First-principles data

BaNiZn11 in C2/m by r2SCAN -> barium electric field gradient (Vzz) 8.17 ×10²¹ V/m², EFG asymmetry parameter η at the Ba site 0.39, Ba NQCC (absolute value) 46.6 MHz, max. NQR freq. (Ba) 23.9 MHz, nickel electric field gradient (Vzz) -1.65 ×10²¹ V/m², EFG asymmetry parameter η at the Ni site 0.00
BiCdBr in Cm by r2SCAN+rVV10 shifted to the HSE06 gap -> n(0) 3.00, optical permittivity ε_opt 9.02, refractive index at 589 nm 3.46, long-wavelength refractive-index anisotropy 0.304, optical anisotropy Δn (589 nm) 0.701, optical absorption edge at 1 μm⁻¹ (direct transitions only) 1.33 eV
YRuIn4 in Pmma by r2SCAN -> bare conduction-electron plasma energy Ep 3.38 eV, lowest unscreened intraband plasma energy over electric-field directions 3.04 eV, energy of the lowest-lying plasmon 12.62 eV, quasi-static Q_LSPR (−ε1/ε2) at 633 nm 0.01, solar absorptance at zero transmittance 44 %, visible light transmittance of a 10 nm film 20 %
Cs3MnO4 in Imm2 by r2SCAN+U -> manganese electric field gradient (Vzz) 0.58 ×10²¹ V/m², EFG asymmetry parameter η at the Mn site 0.35, Mn NQCC (absolute value) 4.62 MHz, max. NQR freq. (Mn) 1.35 MHz
MnNi2Pd6 in C2/m by r2SCAN -> manganese electric field gradient (Vzz) -2.06 ×10²¹ V/m², EFG asymmetry parameter η at the Mn site 0.10, Mn NQCC (absolute value) 16.4 MHz, max. NQR freq. (Mn) 4.91 MHz, nickel electric field gradient (Vzz) 2.56 ×10²¹ V/m², EFG asymmetry parameter η at the Ni site 0.15
Mg2ScCr3Se8 in R-3m by r2SCAN -> Sc NQCC (absolute value) 3.92 MHz, max. NQR freq. (Sc) 0.839 MHz, chromium electric field gradient (Vzz) 1.04 ×10²¹ V/m², EFG asymmetry parameter η at the Cr site 0.16, Cr NQCC (absolute value) 3.79 MHz, max. NQR freq. (Cr) 1.90 MHz
BaAg3Al5 in Cmcm by r2SCAN -> C11 112 GPa, C12 53.5 GPa, C13 41.7 GPa, C22 132 GPa, C23 50.9 GPa, C33 112 GPa
CoPt5 in C2/m by r2SCAN -> calculated band-gap energy (incl. SOC) 0.00 eV